First-principles data

Compound & Symmetry & System & Functional & Remark & Result \\
\hline
tetragonal WCo$_{2}$Al (110) & No. 123 & slab thickness = 9.6 Å & HSE06 & - & WF 4.70 eV \\
orthorhombic VW$_{2}$Fe$_{4}$Ga & No. 47 & - & r2SCAN & doubtful & V/N 13.2 Å³/atom \\